According to rev-vdW-DF2, the band of the symmetric C-H stretch of CH3 bonded to Si (2 modes per cell) at the reacting site after the step O-H* + SiMe3Cl → O-SiMe2Cl* + CH4 on a-SiO2 surface at a coverage of 4.1 OH/nm² (1.5 nm² cell) (remark: not checked against measurements; one small patch, and a learned potential made the glass; the product may have lower forms) has an infrared intensity (per cell, field normal to the surface) of 0.3 km/mol.
According to DFT (PBEsol), the band of the skeletal bend at Hf bonded to three N and O (mixed with the motion of the slab's own bonds; Hf-O stretch of O bonded to Ge and Hf; one mode per cell) at the reacting site after the step O-H* + Hf(NEtMe)4 → O-Hf(NEtMe)3* + HNEtMe on Ge(100)-(2×1), with one OH and one H on each dimer, and every OH on the same side of the row (1.3 nm² cell) (remark: not checked against measurements; the product may have lower forms) has an infrared intensity (per cell, field normal to the surface) of 1.6 km/mol.
At the r2SCAN+rVV10 level, the band of the Si-H stretch of SiH bonded to four Si (one mode per cell) at the reacting site after the step SnH4(g) → SnH3* + H* (at an adatom and the nearest rest atom (bare Si and bare Si)) on clean Si(111)-2×2 with adatoms (1.5 nm² cell) (remark: not checked against measurements; this method's intensities are noisy on Si and Ge, and weak ones by twofold or more; the product may have lower forms) shows an infrared intensity (per cell, field normal to the surface) of 49 km/mol.
At the r2SCAN+rVV10 level, the band of the O-H stretch of hydrogen-bonded OH bonded to two Al (2 modes per cell) at the reacting site before the step O-H* + MoCl5 → O-MoCl4* + HCl on hydroxylated (0001) surface of α-Al2O3 at a bridging OH coverage of 15.3 nm⁻² (1.4 nm² cell) (remark: not checked against measurements) shows an infrared intensity (per cell, field normal to the surface) of 0.5 km/mol.
According to rev-vdW-DF2, the band of the antisymmetric deformation of CH3 bonded to C (2 modes per cell) at the reacting site after the step EtSH → SEt* + H* (EtSH dissociates at a bond to H) on Mo(110) with no preadsorbed species (1.1 nm² cell) (remark: not checked against measurements; the product may have lower forms) has an infrared intensity (per cell, field normal to the surface) of 2.8 km/mol.
According to DFT (PBEsol), the band of the bend of NH bonded to two Si (the lower in wavenumber of 2 such; one mode per cell) at the reacting site before the step N-H* + Hf(NEtMe)4 → N-Hf(NEtMe)3* + HNEtMe on β-Si3N4(0001) with 6.0 NH2 and 6.0 NH per nm² (1.5 nm² cell) (remark: not checked against measurements) has an infrared intensity (per cell, field normal to the surface) of 3.5 km/mol.
According to DFT (PBEsol), the band of the bend of NH bonded to three Al (the lower in wavenumber of 2 such; 2 modes per cell) at the reacting site before the step N-H* + SiMe3(NMe2) → N-SiMe3* + HNMe2 on saturated AlN(10-10) with one Al–NH2 bond per topmost Al and one N–H bond per topmost N (0.9 nm² cell) (remark: not checked against measurements; rough, from few k-points) has an infrared intensity (per cell, summed over both in-plane directions) of 720 km/mol.
According to rev-vdW-DF2, the band of the antisymmetric C-H stretch of CH3 bonded to Si (6 modes per cell) at the reacting site after the step Si-H* + SiMe3(NMe2) → Si-SiMe3* + HNMe2 on Si0.5Ge0.5(100)-(2×1) with the single dangling bond of every dimer atom passivated by H (1.2 nm² cell) (remark: not checked against measurements; one random arrangement of the alloy; the product may have lower forms) has an infrared intensity (per cell, field normal to the surface) of 16 km/mol.
At the rev-vdW-DF2 level, the band of the Hf-O stretch of OH bonded to two Hf (mixed with the skeletal bend at Hf bonded to three Cl and three O; one mode per cell) at the reacting site before the step O-HfCl3* + H2O → O-HfCl2(OH)* + HCl (earlier: HfCl4 binds at O-H and loses Cl as HCl) on hydroxylated m-HfO2(-111) with 2.3 terminal and 2.3 bridging OH groups per nm² (1.3 nm² cell) (remark: not checked against measurements; less sure, as it couples to atoms that were held) shows an infrared intensity (per cell, field normal to the surface) of 5.3 km/mol.
According to DFT (PBEsol), the band of the skeletal bend at N bonded to two C and two Ru (mixed with the skeletal bend at Ru bonded to N and 9 Ru; the 3rd highest in wavenumber of 3 such; one mode per cell) at the reacting site before the step NMe2* + H* → HNMe2 (earlier: HNMe2 dissociates at a bond to H) on Ru(0001) with no preadsorbed species (1.0 nm² cell) (remark: not checked against measurements) has an infrared intensity (per cell, field normal to the surface) of 0.0 km/mol.